Relaxed structures from a DFT study of Bi on S's site in Zn4SeS3 (P-43m)

They can include metastable forms and reference structures, such as a clean host or a free molecule. Learned potentials proposed many of the starting structures, and made any amorphous part.

A periodic cell (BiS17Se6Zn24, charge -1), relaxed in r2SCAN:
48
Lattice="-5.4591 -5.4591 5.4591 -5.4591 5.4591 5.4591 -5.4591 0 -10.9182" pbc="T T T"
Zn -9.551 -1.449 -6.821
Zn -6.971 1.259 -6.759
S -8.137 -2.747 -5.5
Se -5.463 -0.087 -5.395
S -8.24 2.712 -5.428
Zn -9.4 -4.198 -4.167
Zn -6.883 -1.442 -4.009
Zn -9.538 1.394 -4.032
Bi -10.915 -2.735 -2.735
S -5.473 -2.728 -2.668
S -2.729 -0.026 -2.736
S -8.127 0.066 -2.716
S -10.918 2.741 -2.737
Zn -6.892 -4.072 -1.394
Zn -4.065 -1.386 -1.384
Zn -12.293 1.397 -1.436
Zn -6.818 1.449 -1.404
Zn -9.518 4.061 -1.408
Zn -9.397 -1.286 -1.283
Se -5.463 0.008 0.003
S -8.179 2.738 0.003
S -8.128 -2.729 0.071
Se -10.909 0.067 0.054
Zn -9.508 -4.084 1.378
Zn -12.284 -1.45 1.355
Zn -6.842 -1.376 1.446
Zn -1.399 -1.394 1.397
Zn -4.025 1.384 1.385
Zn -9.532 1.462 1.431
Zn -6.849 4.074 1.377
S -10.882 -2.737 2.697
S -13.578 -0.087 2.723
S -2.797 -0.086 2.727
S -8.189 0.045 2.725
S -5.442 2.73 2.661
S -5.491 -2.738 2.755
Zn -9.533 -1.378 4.009
Zn -6.844 1.46 4.019
Zn -4.033 4.019 4.001
Zn -6.871 -4.085 4.068
S -8.246 -2.732 5.38
Se -10.913 0.01 5.444
Se -5.466 0.069 5.395
S -8.196 2.736 5.448
Se -5.453 5.378 5.386
Zn -6.978 -1.287 6.735
Zn -9.557 1.447 6.855
S -8.244 0.07 8.167

A periodic cell (BiS17Se6Zn24, charge +1, atomic moments summing to 1.5 μB), relaxed in r2SCAN:
48
Lattice="-5.4591 -5.4591 5.4591 -5.4591 5.4591 5.4591 -5.4591 0 -10.9182" pbc="T T T"
Zn -7.169 1.254 -6.723
S -8.08 -2.71 -5.519
Se -5.433 0.037 -5.519
Se -10.941 -5.421 -5.408
Se -10.947 -0.034 -5.42
S -8.294 2.746 -5.411
Zn -9.201 -4.206 -4.204
Zn -6.786 -1.39 -4.078
Zn -9.566 1.389 -4.014
S -8.082 0.066 -2.781
Bi -10.914 -2.731 -2.739
S -2.729 -0.017 -2.735
S -10.917 2.748 -2.736
Zn -12.267 1.39 -1.454
Zn -4.05 -1.402 -1.401
Zn -6.805 1.453 -1.399
Zn -9.494 4.056 -1.43
Zn -9.172 -1.243 -1.261
S -8.081 -2.761 0.047
Se -10.886 -0.035 -0.046
Se -5.471 -0.012 -0.014
S -8.181 2.734 -0.019
Zn -9.483 -4.069 1.39
Zn -12.262 -1.472 1.357
Zn -6.828 -1.374 1.448
Zn -1.423 -1.404 1.421
Zn -9.501 1.408 1.38
Zn -4.117 1.39 1.405
Zn -6.865 4.056 1.394
S -10.875 -2.745 2.692
S -13.529 -0.076 2.727
S -2.845 -0.074 2.724
S -8.19 0.017 2.724
S -10.892 2.728 2.71
S -5.484 2.724 2.74
S -5.498 -2.744 2.759
Zn -9.549 -1.373 4.007
Zn -12.258 1.392 4.044
Zn -6.891 -4.069 4.059
Zn -4.114 -1.467 4.095
Zn -6.875 1.402 4.071
Zn -4.13 4.068 4.067
S -8.294 -2.762 5.402
Se -10.908 -0.011 5.464
S -8.192 2.733 5.467
Zn -7.202 -1.249 6.716
Zn -9.57 1.453 6.849
S -8.292 0.068 8.229

A periodic cell (BiS17Se6Zn24, charge +3), relaxed in r2SCAN:
48
Lattice="-5.4591 -5.4591 5.4591 -5.4591 5.4591 5.4591 -5.4591 0 -10.9182" pbc="T T T"
Zn -6.92 -1.38 -9.421
Zn -9.581 -1.513 -6.752
Zn -7.347 1.26 -6.677
Se -5.385 0.227 -5.699
S -8.008 -2.705 -5.498
S -8.438 2.737 -5.384
Se -11.015 -5.282 -5.239
Se -10.973 -0.303 -5.094
Zn -9.122 -4.195 -4.22
Zn -6.66 -1.305 -4.193
Zn -9.613 1.37 -3.926
S -7.946 0.126 -2.861
S -2.736 -0.008 -2.727
S -10.937 2.762 -2.69
Bi -10.969 -2.398 -2.647
Zn -12.317 1.366 -1.509
Zn -9.466 4.101 -1.48
Zn -4.032 -1.385 -1.375
Zn -6.716 1.499 -1.417
Zn -8.745 -1.189 -1.255
Se -10.955 -0.478 -0.543
S -8.163 2.752 -0.07
Se -5.482 -0.01 -0.01
S -7.976 -2.804 0.052
Zn -12.299 -1.535 1.284
Zn -9.449 -4.048 1.384
Zn -6.869 4.062 1.42
Zn -6.794 -1.37 1.464
Zn -4.213 1.389 1.473
Zn -9.23 1.594 1.561
S -10.857 -2.703 2.626
S -13.461 -0.061 2.673
S -10.853 2.756 2.65
S -5.539 -2.714 2.832
S -2.93 -0.069 2.779
S -8.173 -0.017 2.769
S -5.551 2.708 2.854
Zn -9.599 -1.38 4.012
Zn -12.18 1.374 4.003
Zn -6.932 -4.057 4.087
Zn -6.921 1.362 4.184
Zn -4.292 4.141 4.19
S -8.399 -2.806 5.424
Se -10.91 -0.019 5.479
S -8.203 2.738 5.532
Zn -7.605 -1.187 6.714
Zn -9.673 1.518 6.862
S -8.479 0.117 8.301

A periodic cell (BiS17Se6Zn24, charge +3, atomic moments summing to 1.4 μB), relaxed in r2SCAN:
48
Lattice="-5.4591 -5.4591 5.4591 -5.4591 5.4591 5.4591 -5.4591 0 -10.9182" pbc="T T T"
Zn -7.256 1.099 -6.529
S -8.126 -2.702 -5.462
Se -5.407 0.035 -5.489
S -8.346 2.748 -5.402
Zn -9.149 -4.386 -4.379
Zn -6.75 -1.411 -4.075
Zn -9.635 1.398 -3.989
S -8.058 0.094 -2.821
S -2.74 -0.012 -2.724
S -10.96 2.755 -2.713
Bi -11.093 -2.28 -2.291
Zn -12.363 1.432 -1.489
Zn -4.053 -1.397 -1.395
Zn -6.753 1.475 -1.407
Zn -9.531 4.047 -1.432
Zn -8.761 -1.011 -1.025
Se -10.993 -0.295 -0.307
S -8.188 2.727 -0.056
Se -5.472 -0.01 -0.013
S -8.042 -2.792 0.077
Se -0.091 0.062 0.073
Zn -9.488 -4.061 1.436
Zn -12.338 -1.511 1.422
Zn -1.458 -1.41 1.429
Zn -4.148 1.417 1.419
Zn -6.888 4.074 1.394
Zn -6.768 -1.382 1.481
Zn -9.324 1.529 1.506
S -10.871 -2.712 2.688
S -13.578 -0.035 2.737
S -8.185 -0.015 2.723
S -2.829 -0.027 2.735
S -10.889 2.692 2.694
S -5.524 2.735 2.732
S -5.478 -2.752 2.781
Zn -6.915 -4.044 4.045
Zn -9.553 -1.377 4.033
Zn -12.231 1.37 4.048
Zn -4.117 -1.456 4.079
Zn -6.888 1.423 4.07
Zn -4.222 4.073 4.076
S -8.277 -2.754 5.441
Se -10.921 -0.032 5.461
Se -5.482 -0.016 5.479
S -8.209 2.734 5.469
Zn -7.297 -1.075 6.574
Zn -9.618 1.467 6.808
S -8.36 0.067 8.228

A periodic cell (BiS17Se6Zn24, atomic moments summing to 0.8 μB), relaxed in r2SCAN:
48
Lattice="-5.4591 -5.4591 5.4591 -5.4591 5.4591 5.4591 -5.4591 0 -10.9182" pbc="T T T"
Zn -6.859 -1.39 -9.511
Zn -9.533 -1.436 -6.838
Zn -7.081 1.325 -6.693
S -8.074 -2.716 -5.548
Se -5.453 -0.008 -5.46
S -8.297 2.748 -5.383
Zn -9.322 -4.136 -4.245
Zn -6.837 -1.409 -4.04
Zn -9.558 1.373 -4.003
S -5.454 2.713 -2.769
Bi -10.9 -2.725 -2.735
S -5.454 -2.719 -2.702
S -8.143 0.019 -2.72
S -2.728 -0.029 -2.738
S -10.915 2.746 -2.736
Zn -12.264 1.372 -1.458
Zn -6.852 -4.065 -1.402
Zn -4.054 -1.394 -1.386
Zn -6.837 1.43 -1.405
Zn -9.508 4.071 -1.423
Zn -9.311 -1.339 -1.206
Se -10.893 0.026 0.028
Se -5.471 -0.003 -0.006
S -8.186 2.742 -0.016
S -8.077 -2.76 0.108
Zn -9.502 -4.077 1.4
Zn -12.292 -1.429 1.373
Zn -9.517 1.448 1.412
Zn -4.07 1.384 1.387
Zn -6.856 4.062 1.379
Zn -6.815 -1.371 1.467
S -13.594 -0.031 2.712
S -8.187 0.036 2.728
S -2.781 -0.034 2.73
S -5.463 2.719 2.694
S -5.461 -2.742 2.761
Zn -6.866 -4.085 4.047
Zn -9.562 -1.371 3.984
Zn -4.081 4.039 4.02
Zn -6.853 1.431 4.056
S -8.298 -2.769 5.341
Se -5.46 5.428 5.426
Se -10.909 0.001 5.451
Se -5.473 0 5.451
S -8.187 2.737 5.466
Zn -7.097 -1.348 6.67
Zn -9.542 1.432 6.854
S -8.232 0.023 8.174

A periodic cell (BiS17Se6Zn24, charge +2, atomic moments summing to 0.7 μB), relaxed in r2SCAN:
48
Lattice="-5.4591 -5.4591 5.4591 -5.4591 5.4591 5.4591 -5.4591 0 -10.9182" pbc="T T T"
Zn -6.92 -1.383 -9.45
Zn -9.589 -1.46 -6.784
Zn -7.257 1.251 -6.642
Se -5.41 0.092 -5.557
S -8.067 -2.708 -5.496
Se -10.998 -0.059 -5.375
S -8.412 2.734 -5.37
Se -10.983 -5.316 -5.277
Zn -9.192 -4.133 -4.138
Zn -6.723 -1.373 -4.137
Zn -9.642 1.368 -3.967
S -8.007 0.104 -2.844
S -2.734 -0.001 -2.718
S -10.962 2.749 -2.694
Bi -11.034 -2.513 -2.509
Zn -12.344 1.362 -1.493
Zn -9.508 4.077 -1.46
Zn -4.051 -1.384 -1.386
Zn -6.754 1.472 -1.42
Zn -8.835 -1.251 -1.273
Se -10.98 -0.428 -0.453
S -8.171 2.752 -0.064
Se -5.468 0.01 0
S -7.992 -2.808 0.077
Zn -12.314 -1.524 1.321
Zn -9.476 -4.056 1.403
Zn -6.872 4.075 1.411
Zn -6.793 -1.363 1.467
Zn -4.154 1.423 1.459
Zn -9.303 1.553 1.502
S -10.868 -2.708 2.666
S -13.512 -0.067 2.702
S -8.186 0.003 2.738
S -10.882 2.718 2.681
S -5.515 -2.726 2.805
S -2.88 -0.048 2.767
S -5.525 2.754 2.792
Zn -9.562 -1.375 4.026
Zn -12.216 1.35 4.028
Zn -6.916 -4.048 4.095
Zn -6.889 1.416 4.115
Zn -4.221 4.129 4.15
S -8.329 -2.759 5.436
Se -10.902 -0.017 5.48
S -8.209 2.756 5.492
Zn -7.317 -1.194 6.724
Zn -9.624 1.505 6.85
S -8.416 0.09 8.242

A periodic cell (BiS17Se6Zn24, charge +2, atomic moments summing to 2.2 μB), relaxed in r2SCAN:
48
Lattice="-5.4591 -5.4591 5.4591 -5.4591 5.4591 5.4591 -5.4591 0 -10.9182" pbc="T T T"
Zn -7.187 1.095 -6.578
S -8.13 -2.708 -5.494
Se -10.903 0.012 -5.471
Se -5.418 -0.018 -5.465
S -8.247 2.745 -5.433
Zn -9.189 -4.364 -4.352
Zn -6.802 -1.427 -4.035
Zn -9.553 1.403 -4.01
S -8.115 0.043 -2.763
Bi -10.919 -2.723 -2.735
S -2.733 -0.017 -2.736
S -10.92 2.741 -2.732
Zn -12.286 1.401 -1.452
Zn -6.801 -4.069 -1.394
Zn -4.047 -1.405 -1.399
Zn -6.803 1.44 -1.376
Zn -9.498 4.028 -1.419
Zn -9.166 -1.111 -1.114
S -8.121 -2.756 0.038
Se -10.933 0.01 0.004
Se -5.461 -0.023 -0.016
Se -0.044 -0.017 -0.005
S -8.189 2.721 -0.011
Zn -9.495 -4.067 1.414
Zn -12.266 -1.467 1.397
Zn -6.823 -1.368 1.44
Zn -9.5 1.422 1.414
Zn -4.119 1.391 1.387
Zn -6.874 4.056 1.391
S -10.89 -2.75 2.71
S -5.492 -2.749 2.742
S -13.574 -0.05 2.739
S -2.804 -0.052 2.711
S -8.191 0.006 2.728
S -10.901 2.718 2.738
S -5.478 2.719 2.713
Zn -6.888 -4.068 4.032
Zn -9.56 -1.37 4.014
Zn -6.88 1.426 4.041
Zn -4.116 4.03 4.028
Zn -4.115 -1.467 4.054
S -8.258 -2.759 5.412
Se -10.917 -0.02 5.469
S -8.194 2.721 5.465
Zn -7.215 -1.11 6.56
Zn -9.575 1.439 6.834
Zn -6.88 4.029 6.871
S -8.261 0.04 8.214

A periodic cell (BiS17Se6Zn24, charge +5), relaxed in r2SCAN:
48
Lattice="-5.4591 -5.4591 5.4591 -5.4591 5.4591 5.4591 -5.4591 0 -10.9182" pbc="T T T"
Se -5.521 0.061 -10.765
Zn -6.881 -1.401 -9.4
Zn -9.576 -1.483 -6.721
Zn -7.225 0.959 -6.47
Se -5.322 0.013 -5.529
S -8.246 2.7 -5.452
S -8.12 -2.702 -5.383
Se -11.038 -0.157 -5.123
Zn -9.07 -4.448 -4.326
Zn -6.657 -1.397 -4.071
Zn -9.515 1.424 -3.957
Bi -11.761 -1.639 -2.886
S -8.045 0.01 -2.819
S -5.401 2.621 -2.818
S -2.668 -0.02 -2.7
S -10.875 2.771 -2.712
S -13.736 -0.02 -2.591
Zn -4.022 -1.388 -1.421
Zn -6.756 1.393 -1.405
Zn -12.246 1.582 -1.368
Zn -9.416 4.031 -1.426
Zn -8.8 -1.117 -1.055
Se -10.93 -0.262 -0.36
Se -5.414 -0.029 -0.001
S -8.102 2.704 -0.034
S -7.98 -2.845 0.053
Zn -9.407 -4.12 1.397
Zn -12.219 -1.532 1.351
Zn -6.763 -1.387 1.441
Zn -4.122 1.369 1.459
Zn -9.314 1.489 1.457
Zn -6.849 4.007 1.47
S -13.446 -0.108 2.732
S -8.181 -0.068 2.744
S -10.812 2.68 2.691
S -2.86 -0.088 2.806
S -5.494 2.651 2.813
S -5.519 -2.712 2.876
Zn -9.561 -1.549 3.92
Zn -12.175 1.373 3.991
Zn -6.96 1.421 4.041
Zn -6.895 -4.081 4.118
Zn -4.29 3.992 4.217
Se -10.824 -0.076 5.496
S -8.169 2.734 5.507
S -8.182 -2.729 5.601
Zn -8.279 -0.421 5.974
Zn -9.813 1.75 6.725

A periodic cell (BiS17Se6Zn24, charge +4, atomic moments summing to 0.7 μB), relaxed in r2SCAN with forces of up to 0.12 eV/Å left:
48
Lattice="-5.4591 -5.4591 5.4591 -5.4591 5.4591 5.4591 -5.4591 0 -10.9182" pbc="T T T"
Zn -6.838 -1.378 -9.418
Zn -9.552 -1.486 -6.801
Zn -9.632 3.986 -6.743
Zn -7.247 1.002 -6.498
Se -5.381 0.002 -5.508
Se -10.932 -5.408 -5.368
S -8.125 -2.696 -5.406
S -8.233 2.707 -5.4
Se -11.015 -0.183 -5.235
Zn -9.051 -4.438 -4.315
Zn -6.703 -1.393 -4.019
Zn -9.535 1.396 -3.961
Bi -11.466 -1.781 -3.018
S -8.095 0.016 -2.762
S -5.46 2.615 -2.806
S -2.677 -0.015 -2.735
S -10.885 2.75 -2.703
S -13.489 -0.167 -2.568
Zn -4.024 -1.354 -1.414
Zn -6.808 1.41 -1.366
Zn -9.452 4.002 -1.374
Zn -12.19 1.51 -1.316
Zn -9.076 -1.09 -1.062
S -8.081 -2.791 0.03
Se -5.447 -0.034 0.005
S -8.117 2.723 0.02
Se -10.888 -0.016 0.05
Zn -9.446 -4.106 1.387
Zn -12.261 -1.48 1.426
Zn -6.811 -1.389 1.431
Zn -9.444 1.431 1.421
Zn -4.137 1.381 1.417
Zn -6.827 4.025 1.452
S -8.173 -0.04 2.743
S -10.824 2.724 2.748
S -5.487 -2.735 2.809
S -13.507 -0.072 2.812
S -2.84 -0.06 2.762
S -5.465 2.673 2.81
Zn -9.577 -1.526 3.851
Zn -6.963 1.44 4.013
Zn -6.875 -4.094 4.061
Zn -12.189 1.417 4.051
S -8.299 -2.801 5.402
Se -10.786 -0.078 5.498
S -8.126 2.781 5.49
Zn -8.189 -0.627 6.064
Zn -9.747 1.742 6.668

A periodic cell (BiS17Se6Zn24, charge +5), relaxed in r2SCAN with forces of up to 0.20 eV/Å left:
48
Lattice="-5.4591 -5.4591 5.4591 -5.4591 5.4591 5.4591 -5.4591 0 -10.9182" pbc="T T T"
Se -5.44 -0.01 -10.847
S -8.17 -0.126 -8.137
Zn -9.457 -1.524 -6.819
Zn -9.581 3.923 -6.736
Zn -7.155 0.957 -6.461
Se -5.303 -0.03 -5.483
S -8.066 -2.76 -5.438
Se -10.864 -0.103 -5.373
S -8.184 2.65 -5.41
Zn -9.018 -4.498 -4.387
Zn -6.663 -1.437 -4.054
Zn -9.456 1.348 -3.96
Zn -12.252 3.993 -3.988
Bi -11.654 -1.856 -3.547
S -8.048 -0.054 -2.767
S -5.395 2.603 -2.758
S -2.674 -0.037 -2.718
S -10.833 2.696 -2.731
S -13.511 -0.227 -2.642
Zn -6.881 -3.937 -1.583
Zn -3.99 -1.392 -1.398
Zn -6.775 1.362 -1.361
Zn -12.13 1.467 -1.35
Zn -9.441 3.987 -1.41
Zn -9.006 -1.112 -1.045
S -8.043 -2.806 0.046
Se -10.886 -0.121 -0.04
Se -5.384 -0.036 0.012
S -8.131 2.669 -0.031
Zn -9.485 1.392 1.322
Zn -9.41 -4.11 1.402
Zn -12.229 -1.561 1.396
Zn -6.782 -1.385 1.423
Zn -4.088 1.249 1.538
Zn -6.93 3.892 1.501
S -8.142 0.01 2.686
S -10.787 2.696 2.724
S -5.475 -2.726 2.811
S -13.496 -0.121 2.755
S -5.446 2.638 2.804
Zn -9.813 -1.133 3.617
Zn -6.772 -4.188 3.996
Zn -6.901 1.339 4.1
Se -10.996 -0.049 5.476
S -8.113 2.732 5.469
S -7.996 -2.852 5.739
Zn -9.02 -0.929 6.33
Zn -9.821 1.808 6.571

A periodic cell (BiS17Se6Zn24, charge +4, atomic moments summing to 0.7 μB), relaxed in r2SCAN:
48
Lattice="-5.4591 -5.4591 5.4591 -5.4591 5.4591 5.4591 -5.4591 0 -10.9182" pbc="T T T"
Zn -7.228 1.131 -6.576
S -8.152 -2.691 -5.465
Se -5.419 0.039 -5.53
S -8.346 2.701 -5.366
Zn -9.145 -4.406 -4.404
Zn -6.734 -1.408 -4.089
Zn -9.628 1.353 -3.953
S -8.08 0.04 -2.81
S -2.718 -0.032 -2.794
S -10.943 2.753 -2.728
S -13.524 -0.229 -2.617
Bi -11.44 -1.791 -2.263
Zn -4.025 -1.39 -1.455
Zn -6.758 1.436 -1.422
Zn -12.281 1.514 -1.396
Zn -9.517 4.042 -1.425
Zn -8.746 -0.976 -0.959
Se -10.928 -0.173 -0.099
S -8.162 2.715 -0.076
S -8.061 -2.821 0.041
Se -5.456 -0.051 -0.045
Se -0.057 0.034 0.02
Zn -9.498 -4.087 1.396
Zn -6.76 -1.422 1.441
Zn -1.423 -1.399 1.414
Zn -4.132 1.371 1.376
Zn -6.868 4.046 1.36
Zn -12.379 -1.525 1.463
Zn -9.311 1.523 1.484
S -10.895 -2.761 2.652
S -13.599 -0.029 2.74
S -8.157 -0.04 2.694
S -2.791 -0.018 2.696
S -10.871 2.687 2.68
S -5.489 2.707 2.675
S -5.429 -2.778 2.758
Zn -9.561 -1.428 3.926
Zn -6.879 -4.109 3.975
Zn -4.073 -1.438 4.026
Zn -12.219 1.361 4.018
Zn -6.833 1.397 4.001
Zn -4.244 3.96 4.119
S -8.29 -2.832 5.336
Se -10.864 -0.064 5.432
S -8.133 2.741 5.406
Se -5.46 -0.037 5.452
Zn -7.517 -0.925 6.149
Zn -9.729 1.66 6.571

A periodic cell (BiS17Se6Zn24, charge +3), relaxed in r2SCAN:
48
Lattice="-5.4591 -5.4591 5.4591 -5.4591 5.4591 5.4591 -5.4591 0 -10.9182" pbc="T T T"
Zn -6.886 -1.41 -9.43
Zn -9.534 -1.562 -6.728
Zn -7.253 1.217 -6.693
Se -5.343 0.144 -5.681
S -7.953 -2.758 -5.517
S -8.369 2.703 -5.418
Se -10.987 -5.315 -5.258
Se -10.875 -0.464 -4.941
Zn -9.051 -4.274 -4.27
Zn -6.614 -1.36 -4.194
Zn -9.521 1.33 -3.942
S -7.864 0.099 -2.858
Bi -10.867 -2.336 -2.716
S -2.706 -0.041 -2.737
S -10.892 2.717 -2.742
Zn -12.252 1.337 -1.527
Zn -9.436 4.042 -1.507
Zn -4.025 -1.429 -1.416
Zn -6.677 1.486 -1.416
Zn -8.7 -1.246 -1.29
Se -10.877 -0.41 -0.475
S -8.134 2.719 -0.084
S -7.943 -2.846 0.048
Se -5.446 -0.048 -0.027
Zn -12.243 -1.556 1.265
Zn -9.428 -4.085 1.374
Zn -6.755 -1.412 1.447
Zn -9.327 1.436 1.379
Zn -6.853 4.036 1.394
Zn -4.167 1.336 1.455
S -10.817 -2.733 2.622
S -10.815 2.682 2.618
S -13.429 -0.111 2.669
S -8.172 -0.054 2.709
S -5.498 -2.739 2.83
S -2.895 -0.107 2.783
S -5.501 2.697 2.809
Zn -9.563 -1.404 4.008
Zn -12.156 1.344 3.985
Zn -7.069 1.509 3.974
Zn -6.903 -4.085 4.068
Zn -4.245 4.105 4.184
S -8.38 -2.844 5.401
Se -10.884 -0.044 5.469
S -8.198 2.723 5.528
Zn -7.6 -1.261 6.747
Zn -9.642 1.471 6.868
S -8.439 0.094 8.309

A periodic cell (BiS17Se6Zn24, charge +2, atomic moments summing to 0.7 μB), relaxed in r2SCAN:
48
Lattice="-5.4591 -5.4591 5.4591 -5.4591 5.4591 5.4591 -5.4591 0 -10.9182" pbc="T T T"
Se -5.516 0.059 -10.813
Zn -6.872 -1.417 -9.453
Zn -9.542 -1.526 -6.789
Zn -7.221 1.193 -6.671
Se -5.395 0.093 -5.608
S -7.989 -2.733 -5.544
S -8.3 2.732 -5.431
Se -10.913 -0.349 -5.102
Zn -9.141 -4.227 -4.268
Zn -6.711 -1.374 -4.116
Zn -9.503 1.349 -3.973
Bi -10.84 -2.48 -2.988
S -7.992 0.061 -2.775
S -2.736 -0.037 -2.716
S -10.883 2.719 -2.747
Zn -12.216 1.341 -1.477
Zn -9.459 4.036 -1.455
Zn -4.055 -1.424 -1.385
Zn -6.767 1.455 -1.365
Zn -9.105 -1.199 -1.237
Se -10.862 -0.064 -0.053
S -8.094 -2.78 0.029
Se -5.488 -0.059 0.008
S -8.181 2.716 -0.011
Zn -12.265 -1.472 1.345
Zn -9.477 -4.081 1.396
Zn -4.186 1.344 1.437
Zn -9.492 1.384 1.386
Zn -6.878 4.022 1.423
Zn -6.853 -1.408 1.453
S -10.899 -2.763 2.665
S -13.521 -0.06 2.709
S -2.863 -0.076 2.749
S -10.875 2.715 2.702
S -5.531 -2.727 2.807
S -8.202 -0.029 2.757
S -5.52 2.659 2.826
Zn -9.625 -1.385 3.994
Zn -12.239 1.38 4.046
Zn -6.913 -4.082 4.078
Zn -7 1.394 4.09
Zn -4.208 4.066 4.129
S -8.412 -2.823 5.377
Se -10.925 -0.031 5.497
S -8.202 2.713 5.531
Zn -7.57 -1.317 6.783
Zn -9.643 1.467 6.882
S -8.39 0.095 8.301

A periodic cell (BiS17Se6Zn24, charge +2, atomic moments summing to 0.7 μB), relaxed in r2SCAN:
48
Lattice="-5.4591 -5.4591 5.4591 -5.4591 5.4591 5.4591 -5.4591 0 -10.9182" pbc="T T T"
Se -5.517 0.059 -10.818
Zn -7.465 1.248 -6.722
Se -5.405 0.248 -5.748
S -8.073 -2.71 -5.504
Se -10.962 -0.157 -5.291
S -8.377 2.758 -5.349
Zn -9.164 -4.249 -4.216
Zn -6.768 -1.34 -4.142
Zn -9.611 1.363 -3.951
S -8.058 0.058 -2.802
S -2.741 -0.036 -2.749
S -10.941 2.752 -2.707
Bi -10.881 -2.933 -2.536
Zn -9.457 4.051 -1.468
Zn -4.049 -1.42 -1.4
Zn -12.257 1.371 -1.427
Zn -6.797 1.457 -1.393
Zn -9.106 -1.227 -1.236
Se -10.859 -0.063 -0.058
S -8.029 -2.764 0.037
Se -5.487 -0.033 -0.028
S -8.187 2.739 -0.027
Zn -12.231 -1.498 1.345
Zn -9.44 -4.053 1.376
Zn -1.444 -1.421 1.435
Zn -9.469 1.384 1.378
Zn -4.192 1.369 1.414
Zn -6.859 4.036 1.403
Zn -6.81 -1.376 1.465
S -10.87 2.763 2.635
S -10.864 -2.773 2.679
S -13.473 -0.084 2.712
S -2.942 -0.133 2.717
S -5.523 -2.78 2.775
S -8.187 -0.015 2.752
S -5.514 2.69 2.798
Zn -9.568 -1.398 4.017
Zn -12.202 1.408 4.014
Zn -6.92 -4.097 4.061
Zn -4.161 -1.533 4.126
Zn -6.893 1.343 4.133
Zn -4.203 4.074 4.113
S -8.321 -2.807 5.435
Se -10.904 -0.022 5.47
S -8.203 2.708 5.49
Zn -7.352 -1.234 6.703
Zn -9.585 1.431 6.869
S -8.31 0.038 8.291

A periodic cell (BiS17Se6Zn24, charge +4, atomic moments summing to 0.7 μB), relaxed in r2SCAN with forces of up to 0.11 eV/Å left:
48
Lattice="-5.4591 -5.4591 5.4591 -5.4591 5.4591 5.4591 -5.4591 0 -10.9182" pbc="T T T"
Zn -7.194 1.215 -6.601
S -8.219 -2.717 -5.553
Se -5.444 0.021 -5.538
S -8.354 2.757 -5.434
Zn -9.226 -4.39 -4.455
Zn -6.878 -1.386 -4.237
Zn -9.674 1.429 -4.068
Zn -4.197 1.264 -3.912
S -5.544 -2.735 -2.757
S -8.125 0.051 -2.808
S -2.775 -0.029 -2.71
S -11.002 2.719 -2.742
Bi -10.288 -2.059 -1.67
Zn -12.395 1.391 -1.512
Zn -9.593 3.992 -1.452
Zn -3.992 -1.45 -1.372
Zn -6.99 -1.359 -1.375
Zn -6.893 1.553 -1.426
S -8.303 -2.785 -0.071
Se -11.014 -0.048 -0.062
Se -5.511 0.007 -0.011
Se -0.146 0.027 0.023
S -8.267 2.743 -0.021
Zn -9.464 1.324 1.308
Zn -12.405 -1.457 1.386
Zn -1.482 -1.416 1.422
Zn -6.946 4.041 1.4
Zn -4.091 1.482 1.527
Zn -6.879 -1.276 1.578
S -10.959 -2.701 2.673
S -5.568 -2.744 2.716
S -13.718 -0.051 2.7
S -2.816 -0.009 2.731
S -5.588 2.704 2.739
S -8.296 0.023 2.782
Zn -6.943 -4.042 4.041
Zn -9.651 -1.398 4.043
Zn -4.177 -1.43 4.002
Zn -12.32 1.215 3.994
Zn -6.912 1.39 4.109
Zn -4.26 4.045 4.064
S -8.351 -2.786 5.411
Se -5.513 -0.08 5.505
Se -10.991 -0.031 5.488
S -8.241 2.69 5.507
Zn -7.389 -1.084 6.501
Zn -9.635 1.421 6.852
S -8.351 -0.016 8.223

A periodic cell (BiS17Se6Zn24, charge +3), relaxed in r2SCAN:
48
Lattice="-5.4591 -5.4591 5.4591 -5.4591 5.4591 5.4591 -5.4591 0 -10.9182" pbc="T T T"
Zn -6.921 -1.392 -9.434
Zn -9.595 -1.512 -6.761
Zn -7.422 1.258 -6.671
Se -5.381 0.278 -5.726
S -8.019 -2.698 -5.505
S -8.453 2.753 -5.358
Se -11.012 -5.295 -5.251
Se -10.97 -0.238 -5.168
Zn -9.13 -4.186 -4.214
Zn -6.688 -1.292 -4.198
Zn -9.632 1.37 -3.923
S -7.957 0.133 -2.861
S -2.739 -0.005 -2.736
S -10.953 2.757 -2.68
Bi -10.981 -2.513 -2.505
Zn -12.326 1.351 -1.5
Zn -9.482 4.104 -1.484
Zn -4.033 -1.393 -1.389
Zn -6.731 1.506 -1.411
Zn -8.748 -1.206 -1.266
Se -10.958 -0.482 -0.505
S -8.17 2.769 -0.071
Se -5.473 -0.006 -0.021
S -7.957 -2.798 0.065
Zn -12.308 -1.532 1.314
Zn -9.445 -4.027 1.393
Zn -6.865 4.062 1.421
Zn -6.777 -1.36 1.472
Zn -4.21 1.404 1.459
Zn -9.244 1.583 1.545
S -10.855 -2.7 2.647
S -10.864 2.769 2.634
S -13.472 -0.054 2.687
S -5.525 -2.736 2.815
S -2.944 -0.083 2.755
S -8.164 -0.009 2.765
S -5.551 2.709 2.842
Zn -9.578 -1.369 4.021
Zn -12.178 1.384 4.004
Zn -6.928 -4.061 4.078
Zn -6.894 1.351 4.195
Zn -4.289 4.131 4.173
S -8.378 -2.802 5.424
Se -10.907 -0.013 5.481
S -8.204 2.741 5.516
Zn -7.515 -1.199 6.711
Zn -9.639 1.501 6.857
S -8.453 0.086 8.29
